Simulation summary

r2SCAN predicts that orthorhombic BaFeO2F (space group Imma, orthorhombic) has a net spin moment of 0.00 Bohr magnetons per atom.